DFT results

## Ni3Al (Pm-3m), N trapped at a vacancy of Ni, N next to 5 Ni, including the vacancy's formation, N taken from NH3 with release of H2, removed Ni referred to the pure element
r²SCAN+rVV10 on rescaled r²SCAN geometries results
remark: not checked against measurements; run without spin, though r2SCAN would give the crystal moments
solution energy without ZPE correction: 1.93 eV
E_sol incl. r2SCAN ZPE: 1.52 eV

## Sn(N(CH3)2)4 + Si2H6 → SnH(N(CH3)2)3 + CH3N(CH3)SiH2SiH3 (gas phase)
r²SCAN-D4//ωB97X-D3(BJ) results
remark: not checked against measurements
enthalpy change from reactants to products at 298 K: -37.3 kJ/mol

## coherent, periodic (001) multilayer of perovskite-phase SrTiO3 and CaTiO3, 3 and 1 cation planes in turn, stress-free, space group Pmc21, pseudocubic axes a ≤ b
PBEsol on r²SCAN+rVV10 geometries results
remark: not checked against measurements
average BEC of Sr along a: 2.54 e
⟨Z*bb⟩ of Sr: 2.54 e
average Born effective charge of Sr along the c axis: 2.52 e
average BEC of Ca along a: 2.51 e
⟨Z*bb⟩ of Ca: 2.51 e
average Born effective charge of Ca along the c axis: 2.48 e

## cubic diamond (carbon), boron-nitrogen pair (B_{C}–N_{C}), charge -1, spin 1/2, about Cs symmetry, nucleus: N with 2 C at 1.45 Å and 1 B at 1.52 Å, part of the defect, 2.0 Å from the atom with the most spin
PBEsol on HSE06 geometries results
¹⁴N isotropic hyperfine coupling constant: 84.4 MHz
axial part b of the ¹⁴N hyperfine interaction (A∥ = a_iso + 2b): 10.9 MHz
¹⁴N nuclear quadrupole coupling constant: -3.49 MHz
net spin within the atom's Voronoi cell: 0.197 electrons

## monoclinic hafnia, carbon-silicon pair (C_{O}–Si_{Hf}), charge -1, spin 1/2, on the O site with 4 Hf at a mean 2.20 Å, about C1 symmetry, nucleus: Si with 3 O at 1.66 to 1.74 Å and 1 C at 1.85 Å, part of the defect, 1.85 Å from the atom with the most spin
HSE06 results
remark: this charge is never the stable one; the isotropic part lacks core polarization
²⁹Si isotropic hf coupling (Axx + Ayy + Azz)/3: 47.3 MHz
²⁹Si anisotropic hyperfine parameter b (with A∥ = a + 2b): -1.45 MHz

## gas-phase dissociative ionization e⁻ + Ru(CO)(tBu-dad) → Ru(CO)⁺ + tBu-dad + 2 e⁻, tBu-dad: 1,4-di-tert-butyl-1,4-diazabutadiene
ωB97M-V//ωB97X-D3(BJ) results
remark: not checked against measurements; far from the other functionals; a ground state's spin is unsure
thermodynamic threshold energy at 0 K: 9.84 eV

## a-Si3N4 with 4.3 NH2/nm² and 4.3 NH/nm², C atom (in C11H20O2; bonded to 4 C; C-C 1.53 to 1.57 Å) of reacted 2,2,6,6-tetramethyl-3,5-heptanedione (enol) (inserted into a surface Si-N bond), coverage 0.43 per nm²
r²SCAN on r²SCAN+rVV10 geometries results
remark: one small patch, and a learned potential made the glass; the surface is metastable, as it has a lower form; other products may be lower
initial-state Bader charge of C (no core hole): 0.09 e
Bader charge of C with the core hole (hole charge included): -0.95 e
core-hole-induced increase in the adsorbate's Bader electron count (overestimates CT): 0.20

## β-ZrF4 (-111) surface, ligand transfer F* + BBr3 → Br* + BFBr2, which hands Br to a top Zr atom (originally bonded to 6 F), 1.80 nm² cell
r²SCAN+rVV10 results
ΔZPE of activation from the adsorbed state: -0.01 eV
zero-point energy correction to the transition-state energy, relative to the separated reactants: 0.00 eV
zero-point energy contribution to the adsorption energy prior to reaction: 0.01 eV
zero-point correction to ΔEr, non-interacting reactants to non-interacting products: 0.02 eV

## Ta self-diffusion along the Σ3 (111)[1-10] symmetric tilt grain boundary in bcc Ta
PBEsol results
remark: the same calculation in r2SCAN missed its lab check; may depend on the cell's width
Ta self-interstitial atom formation energy: 1.04 eV

## (111) surface of SrF2, reaction Sr* + 2 F* + 2 pyridine(g) → Sr vacancy + SrF2(py)2(g) (py = pyridine) at a top Sr atom (originally bonded to 7 F), 1.29 nm² cell
ωB97M-V//r²SCAN+rVV10 results
remark: not checked against measurements
net reaction energy per atom removed: 5.03 eV

## the reaction N2H4* → NH2NH* + H* on Mo(321) precovered with 1.2 C6H6 per nm², 1.67 nm² cell
harmonic transition-state theory on rev-vdW-DF2 results
remark: this method missed its lab check on clean surfaces' barriers; any barrier to entering the layer is left out
log10 of the reactive sticking probability at 300 °C, assuming no blocking by the layer: 0.0

## clean p(2×2)-reconstructed Si(100) surface with asymmetric dimers, band of the symmetric N-C stretch of CH3 bonded to N (mixed with the rock of CH3 bonded to N; the higher in wavenumber of 2 such; 2 modes per cell) at the reacting site after the step HfCp(NMe2)3 → Hf(C5H5)(NMe2)2* + NMe2*, 1.2 nm² cell
r²SCAN+rVV10 results
remark: not checked against measurements; the product may have lower forms
infrared band strength per cell for out-of-plane polarisation: 37 km/mol